Simulation summary

Q: What does r²SCAN+U give for CuRb4Si2O7 [#2]?
A: The magnetic moment per atom is 0.00 Bohr magnetons per atom.